According to LDA on r2SCAN+rVV10 geometries, a shorted metal-ferroelectric-metal structure of Pca2_1 Hf₀.₅Zr₀.₅O₂(001) with W(110) as top and bottom electrodes (8 cation planes thick, ordered alloy, bcc W strained to fit the film, abrupt single-domain model, polarization counted from cubic fluorite, with V in place of all the outermost cations and 1/2 O added for each outermost cation at its top interface, at the bottom electrode) (remark: the same calculation in r2SCAN+rVV10 missed its lab check; sensitive to spin; includes any change in the interface's bonding) has an electron barrier change ΔΦn upon polarization switching (away from the electrode minus toward it) of -0.38 eV.